Simulation summary

According to DFT-PBE, KLaTi2O6 (P4/mmm) (on the lattice of KLaHf2O6) (remark: doubtful) has a mean electron mass of 0.75 electron masses.

According to DFT (r2SCAN), Al₂B₃N₃P₂ (#8) (at 10 GPa) has a volume of 10 Å³ per atom.

At the PET-OMAD-S (machine-learned potential) level, PbZnSeTe (#160) shows an energy of formation of -0.3 eV per atom.

According to PBE+D3(BJ), PtSTe (#156) has a calculated band gap of 0.0 eV.

According to DFT-PBEsol, Fe₂PBr (#166) (at 6 GPa) has a lattice constant a of 3.370 Å, a lattice constant c of 16.80 Å, a density of 6.708 g/cm³, a mean distance to the nearest neighbour of 2.290 Å, a shortest distance from Br to its first shell of neighbours of 2.708 Å and a longest distance from Br to its first shell of neighbours of 2.708 Å.

At the DFT (r2SCAN) level, GeSnS₃Se (#156) (remark: doubtful: it includes the strain energy of another functional's geometry) shows an energy of formation of -0.3 eV per atom.

According to PW91, TiCoNiSi₂ (#119) has a density of states within about 0.2 eV of the Fermi level of 0.758 states/eV per atom.

According to DFT-PBEsol, In₃Ga (#65) (at 4 GPa) has a lowest optical phonon at the zone centre (negative if imaginary) of 38.24 cm⁻¹.